Simulation summary

Compound  Case  Method  Remark  Result
pristine Ru(0001)  reaction Hf(NMe2)4 → Hf(NMe2)3* + NMe2* (Hf(NMe2)4 = tetrakis(dimethylamido)hafnium) at a full inhibitor layer of diethyl sulfide (bound by Et2S → C2H5S* + C2H5*; 2.5 per nm²), supercell area 1.57 nm², p_gas = 10 Pa  transition-state theory on optB88-vdW//r²SCAN+rVV10  not checked against measurements; a product has no bond to the surface, and might desorb; an unconfirmed saddle; includes a rearrangement of the surface; the inhibitors move aside, over an unknown barrier; the product can fall back, so it assumes a further step that takes 1 s; with estimated vibrations  log10 of the net turnover frequency in s⁻¹ at 150 °C, neglecting competing reactions -16.1; log10 of the net turnover frequency in s⁻¹ at 250 °C, neglecting competing reactions -16.9; log10 of the net turnover frequency in s⁻¹ at 350 °C, neglecting competing reactions -17.4
amorphous HfO2 with 6.7 OH per 100 Å² of surface  reaction O-H* + Ru(EtCp)2 → O-Ru(EtCp)* + EtCpH (Ru(EtCp)2 = bis(ethylcyclopentadienyl)ruthenium) at a full inhibitor layer of (dimethylamino)trimethylsilane (bound by SiMe3(NMe2) + H* → SiC3H9* + C2H7N; 2.5 per nm²), less one molecule per cell,, supercell area 1.19 nm², p_gas = 10 Pa  transition-state theory on ωB97M-V//r²SCAN+rVV10  not checked against measurements; from a constrained structure, not a true saddle; one patch of a glass that a learned potential made; with estimated vibrations  log10 of the net turnover frequency in s⁻¹ at 150 °C, neglecting competing reactions -20.5; log10 of the net turnover frequency in s⁻¹ at 250 °C, neglecting competing reactions -16.9; log10 of the net turnover frequency in s⁻¹ at 350 °C, neglecting competing reactions -14.5
amorphous Al2O3 with 7.2 OH per 100 Å² of surface  reaction Zr(NMe2)4 → Zr(NMe2)3* + NMe2* (Zr(NMe2)4 = tetrakis(dimethylamido)zirconium), supercell area 1.11 nm², p_gas = 10 Pa  transition-state theory on r²SCAN+rVV10  this method missed its lab check on sticking probabilities; crowded by its periodic images; includes a surface proton's move; one patch of a glass that a learned potential made; other bonds change too; the product can fall back, so it assumes a further step that takes 1 s; the saddle may be that of another motion; the slab has a lower form; with estimated vibrations  log10 of the net turnover frequency in s⁻¹ at 150 °C, neglecting competing reactions -9.9; log10 of the net turnover frequency in s⁻¹ at 250 °C, neglecting competing reactions -8.6; log10 of the net turnover frequency in s⁻¹ at 350 °C, neglecting competing reactions -10.3; log10 of the net turnover frequency in s⁻¹ at 450 °C, neglecting competing reactions -11.8
amorphous Ta2O5 with 4.7 OH per 100 Å² of surface  reaction O-H* + MoO2Cl2 → O-MoO2Cl* + HCl at a full inhibitor layer of bis(dimethylamino)dimethylsilane (bound by SiMe2(NMe2)2 + H* → SiC4H12N* + C2H7N; 3.1 per nm²), less one molecule per cell,, supercell area 1.27 nm², p_gas = 10 Pa  transition-state theory on optB88-vdW//r²SCAN+rVV10  not checked against measurements; one patch of a glass that a learned potential made; the slab has a lower form; with estimated vibrations  log10 of the net turnover frequency in s⁻¹ at 250 °C, neglecting competing reactions 1.0; log10 of the net turnover frequency in s⁻¹ at 400 °C, neglecting competing reactions 0.6; log10 of the net turnover frequency in s⁻¹ at 550 °C, neglecting competing reactions 0.4
amorphous SiO2 with 4.1 OH per 100 Å² of surface  reaction [C2H3O2]* + HfI4 → I* + [C2H3O2]HfI3 at a full inhibitor layer of acetic acid (bound by AcOH + OH* → C2H3O2* + H2O; 3.4 per nm²), less one molecule per cell,, supercell area 1.45 nm², p_gas = 10 Pa  transition-state theory on HSE06-D3(BJ)//r²SCAN+rVV10  not checked against measurements; one patch of a glass that a learned potential made; the slab has a lower form; with estimated vibrations  log10 of the net turnover frequency in s⁻¹ at 150 °C, neglecting competing reactions -7.9; log10 of the net turnover frequency in s⁻¹ at 250 °C, neglecting competing reactions -3.9; log10 of the net turnover frequency in s⁻¹ at 350 °C, neglecting competing reactions -2.3
NH2/NH3-terminated AlN(0001), with NH2 on 3/4 and NH3 on 1/4 of the topmost Al atoms  reaction NH2* + AcOH → OAc* + NH3 (AcOH = acetic acid), supercell area 1.00 nm², p_gas = 10 Pa  transition-state theory on HSE06-D3(BJ)//r²SCAN+rVV10  r2SCAN+rVV10 missed its lab check on sticking probabilities; a lower path may exist; the polar slab has an unscreened field; with estimated vibrations  log10 of the net turnover frequency in s⁻¹ at 150 °C, neglecting competing reactions -27.9; log10 of the net turnover frequency in s⁻¹ at 250 °C, neglecting competing reactions -22.6; log10 of the net turnover frequency in s⁻¹ at 350 °C, neglecting competing reactions -19.0; log10 of the net turnover frequency in s⁻¹ at 450 °C, neglecting competing reactions -16.4
amorphous TiO2 with 4.1 OH per 100 Å² of surface  reaction O-H* + RuCpEt(CO)2 → O-RuEt(CO)2* + CpH (RuCpEt(CO)2 = dicarbonyl(cyclopentadienyl)(ethyl)ruthenium), supercell area 1.46 nm², p_gas = 10 Pa  transition-state theory on rev-vdW-DF2//r²SCAN+rVV10  this method missed its lab check on sticking probabilities; a higher saddle may lie on the way; one patch of a glass that a learned potential made; with estimated vibrations  log10 of the net turnover frequency in s⁻¹ at 150 °C, neglecting competing reactions -8.9; log10 of the net turnover frequency in s⁻¹ at 250 °C, neglecting competing reactions -6.9; log10 of the net turnover frequency in s⁻¹ at 350 °C, neglecting competing reactions -5.6; log10 of the net turnover frequency in s⁻¹ at 450 °C, neglecting competing reactions -4.7
pristine Cu(111)  reaction [C5H7O2]* + MoO2Cl2 → Cl* + [C5H7O2]MoO2Cl* at a full inhibitor layer of acetylacetone (enol) (bound by Hacac → C5H7O2* + ½ H2; 2.7 per nm²), supercell area 1.48 nm², p_gas = 10 Pa  transition-state theory on r²SCAN+rVV10  not checked against measurements; the adsorbed precursor is ionized, so this holds only at about one per cell; the product can fall back, so it assumes a further step that takes 1 s; with estimated vibrations  log10 of the net turnover frequency in s⁻¹ at 250 °C, neglecting competing reactions -0.1; log10 of the net turnover frequency in s⁻¹ at 400 °C, neglecting competing reactions -3.0; log10 of the net turnover frequency in s⁻¹ at 550 °C, neglecting competing reactions -4.7
Si0.5Ge0.5(100)-2×1 surface with one hydrogen atom bonded to each end of every dimer  reaction Si-H* + aniline → Si-NHPh* + H2, supercell area 1.22 nm², p_gas = 10 Pa  transition-state theory on HSE06-D3(BJ)//r²SCAN+rVV10  r2SCAN+rVV10 missed its lab check on sticking probabilities; one random arrangement of the alloy  log10 of the net turnover frequency in s⁻¹ at 150 °C, neglecting competing reactions -13.3; log10 of the net turnover frequency in s⁻¹ at 250 °C, neglecting competing reactions -10.8; log10 of the net turnover frequency in s⁻¹ at 350 °C, neglecting competing reactions -9.1; log10 of the net turnover frequency in s⁻¹ at 450 °C, neglecting competing reactions -7.9
pristine Mo(110)  reaction MoOCl4 → MoOCl3* + Cl* at a full inhibitor layer of trimethoxy(propyl)silane (bound by Si(nPr)(OMe)3 → SiC5H13O2* + CH2O* + ½ H2; 2.0 per nm²), supercell area 1.54 nm², p_gas = 10 Pa  transition-state theory on optB88-vdW//r²SCAN+rVV10  not checked against measurements; an unconfirmed saddle; the inhibitors move aside, over an unknown barrier; the product can fall back, so it assumes a further step that takes 1 s; with estimated vibrations  log10 of the net turnover frequency in s⁻¹ at 250 °C, neglecting competing reactions -0.5; log10 of the net turnover frequency in s⁻¹ at 400 °C, neglecting competing reactions -0.4; log10 of the net turnover frequency in s⁻¹ at 550 °C, neglecting competing reactions -0.3
bare W(110)  reaction LaCp3 → C15H14La* + H* (by C-H scission; LaCp3 = tris(cyclopentadienyl)lanthanum), 1.13 nm² cell, gas at 10 Pa  transition-state theory on r²SCAN+rVV10  this method missed its lab check on sticking probabilities; crowded by its periodic images; the adsorbed molecule has a nearly broken bond  log10 of the net turnover frequency in s⁻¹ at 150 °C, neglecting competing reactions 4.1; log10 of the net turnover frequency in s⁻¹ at 250 °C, neglecting competing reactions 4.1; log10 of the net turnover frequency in s⁻¹ at 350 °C, neglecting competing reactions 4.1; log10 of the net turnover frequency in s⁻¹ at 450 °C, neglecting competing reactions 4.0
Cu native-oxide surrogate, Cu2O(100) with 5.6 bridging OH per square nanometer  reaction [C4H9S]* + HfCl4 → Cl* + [C4H9S]HfCl3 at a full inhibitor layer of butanethiol (bound by BuSH + OH* → C4H9S* + H2O; 5.6 per nm²), less one molecule per cell,, supercell area 1.43 nm², p_gas = 10 Pa  transition-state theory on r²SCAN+rVV10  not checked against measurements; from a constrained structure, not a true saddle; the true top may be higher; with estimated vibrations  log10 of the net turnover frequency in s⁻¹ at 150 °C, neglecting competing reactions -20.1; log10 of the net turnover frequency in s⁻¹ at 250 °C, neglecting competing reactions -16.3; log10 of the net turnover frequency in s⁻¹ at 350 °C, neglecting competing reactions -13.8
a-Si3N4 with 4.3 NH2/nm² and 4.3 NH/nm²  reaction N-H* + Hf(MeCp)2Me(OMe) → N-Hf(MeCp)2(OMe)* + CH4 (Hf(MeCp)2Me(OMe) = methoxo(methyl)bis(methylcyclopentadienyl)hafnium) at a full inhibitor layer of acetic acid (bound by AcOH + NH2* → C2H3O2* + NH3; 4.3 per nm²), less one molecule per cell,, supercell area 1.16 nm², p_gas = 10 Pa  transition-state theory on rev-vdW-DF2//r²SCAN+rVV10  not checked against measurements; a spectator ligand has slipped on or left its metal; its edge-sharing tetrahedra may be unusually reactive; one patch of a glass that a learned potential made; the slab has a lower form; with estimated vibrations  log10 of the net turnover frequency in s⁻¹ at 150 °C, neglecting competing reactions -19.7; log10 of the net turnover frequency in s⁻¹ at 250 °C, neglecting competing reactions -16.8; log10 of the net turnover frequency in s⁻¹ at 350 °C, neglecting competing reactions -14.9
model native oxide of Mo: a-MoO3, 4.1 OH nm⁻²  reaction [C2H3O2]* + Ru(tmm)(CO)3 → [C2H3O2]Ru(tmm)(CO)2* + CO (Ru(tmm)(CO)3 = tricarbonyl(trimethylenemethane)ruthenium) at a full inhibitor layer of acetic acid (bound by AcOH + OH* → C2H3O2* + H2O; 4.1 per nm²), supercell area 1.46 nm², p_gas = 10 Pa  transition-state theory on optB88-vdW//r²SCAN+rVV10  not checked against measurements; a structure isn't fully relaxed; from a constrained structure, not a true saddle; one patch of a glass that a learned potential made; the reference layer relaxed to a lower form; with estimated vibrations  log10 of the net turnover frequency in s⁻¹ at 150 °C, neglecting competing reactions -13.9; log10 of the net turnover frequency in s⁻¹ at 250 °C, neglecting competing reactions -11.4; log10 of the net turnover frequency in s⁻¹ at 350 °C, neglecting competing reactions -9.6
TiN (100), bare  reaction Ru(EtCp)(dmpd) → Ru(EtCp)* + dmpd* (Ru(EtCp)(dmpd) = (2,4-dimethylpentadienyl)(ethylcyclopentadienyl)ruthenium) at a full inhibitor layer of acetic acid (bound by AcOH → C2H3O2* + ½ H2; 5.6 per nm²), less one molecule per cell,, supercell area 1.78 nm², p_gas = 10 Pa  transition-state theory on optB88-vdW//r²SCAN+rVV10  not checked against measurements; a product has no bond to the surface, and might desorb; from a constrained structure, not a true saddle; with estimated vibrations  log10 of the net turnover frequency in s⁻¹ at 150 °C, neglecting competing reactions -24.0; log10 of the net turnover frequency in s⁻¹ at 250 °C, neglecting competing reactions -18.7; log10 of the net turnover frequency in s⁻¹ at 350 °C, neglecting competing reactions -16.0
pristine Pt(111)  reaction HfCl4 → HfCl3* + Cl* at a full inhibitor layer of (dimethylamino)trimethylsilane (bound by SiMe3(NMe2) → SiC5H14N* + ½ H2; 1.8 per nm²), less one molecule per cell,, supercell area 1.67 nm², p_gas = 10 Pa  transition-state theory on rev-vdW-DF2//r²SCAN+rVV10  not checked against measurements; an unconfirmed saddle; the product can fall back, so it assumes a further step that takes 1 s; with estimated vibrations  log10 of the net turnover frequency in s⁻¹ at 150 °C, neglecting competing reactions -2.5; log10 of the net turnover frequency in s⁻¹ at 250 °C, neglecting competing reactions -1.8; log10 of the net turnover frequency in s⁻¹ at 350 °C, neglecting competing reactions -1.4
m-ZrO2(-111) hydroxylated with 4.5 bridging OH nm⁻²  reaction MoCl5 → MoCl4* + Cl*, supercell area 1.33 nm², p_gas = 10 Pa  transition-state theory on r²SCAN+rVV10  this method missed its lab check on sticking probabilities; an unconfirmed saddle; includes a rearrangement of the surface; other bonds change too; the product can fall back, so it assumes a further step that takes 1 s; the saddle may be that of another motion; with estimated vibrations  log10 of the net turnover frequency in s⁻¹ at 150 °C, neglecting competing reactions 3.6; log10 of the net turnover frequency in s⁻¹ at 250 °C, neglecting competing reactions 3.0; log10 of the net turnover frequency in s⁻¹ at 350 °C, neglecting competing reactions 2.5; log10 of the net turnover frequency in s⁻¹ at 450 °C, neglecting competing reactions 2.1
pristine Co(0001)  reaction MoCl5 → MoCl4* + Cl* at a full inhibitor layer of (dimethylamino)trimethylsilane (bound by SiMe3(NMe2) → SiC5H14N* + ½ H2; 2.0 per nm²), less one molecule per cell,, supercell area 1.47 nm², p_gas = 10 Pa  transition-state theory on optB88-vdW//r²SCAN+rVV10  not checked against measurements; the product can fall back, so it assumes a further step that takes 1 s; with estimated vibrations  log10 of the net turnover frequency in s⁻¹ at 250 °C, neglecting competing reactions -1.6; log10 of the net turnover frequency in s⁻¹ at 400 °C, neglecting competing reactions -1.3; log10 of the net turnover frequency in s⁻¹ at 550 °C, neglecting competing reactions -1.0